Calculated properties

a free-standing (100) film of 6 cation layers cut from polar orthorhombic (Pca21) HfO2, polar axis c, with 1 × (O added as a peroxide) on each face per 25 Å² cell by one-shot HSE06 on r²SCAN+rVV10 orbitals and geometries (remark: this method missed its lab check; the k-mesh can miss a band edge) => ionisation energy (from the bulk band edge, mean of both faces) 8.57 eV